FePb2Sb [P4/nmm] was studied in r2SCAN+rVV10 (remark: the magnetic order is undecided), where its maximum local magnetic moment equals 2.94 μ_B, its saturation magnetisation μ_0M_s equals 0.31 T, its spin polarization ratio at the Fermi energy (absolute value) equals 18 % and its energy of the lowest non-ferromagnetic order relative to the ferromagnetic state equals 0.0 meV per magnetic atom.
Within DFT-r2SCAN, Ti2Ru2Si [C2/m] (remark: the magnetic order is undecided) is found to have a maximum local magnetic moment of 0.22 μ_B, a saturation magnetisation μ_0M_s of 0.00 T, a spin polarization ratio at the Fermi energy (absolute value) of 0.00 % and an energy of the lowest non-ferromagnetic order relative to the ferromagnetic state of -2 meV per magnetic atom.
Within DFT-r2SCAN, Ni5Zn [P63/mcm] is found to have a net spin moment of 0.45 μB/atom.
Cu2TaAl [Cm] was studied in DFT-r2SCAN, where its atomic volume equals 13.8 Å3/atom.
Within DFT-r2SCAN, FeCoAu2 [P4/mmm] is found to have a net spin moment of 1.29 μB/atom.
Y2SnSe4 [Cmc21] was studied in r2SCAN+rVV10, where its calculated energy band gap equals 1.33 eV.
Within DFT-r2SCAN, Y2GaP [Cmcm] is found to have an atomic volume of 23.6 Å3/atom.
CaIr2O5 [Pm] was studied in DFT-r2SCAN, where its atomic volume equals 11.3 Å3/atom.
In4Si [P-3m1] was studied in DFT-r2SCAN, where its atomic volume equals 25.9 Å3/atom.
BiCu4O4 [P1] was studied in r2SCAN+rVV10, where its net spin moment equals 0.00 μB/atom.
ZrGe7 [R-3m] was studied in DFT-r2SCAN, where its atomic volume equals 20.4 Å3/atom.
VTeF [Cmmm] was studied in r2SCAN+rVV10, where its formation energy from the elements equals -1.65 eV/atom.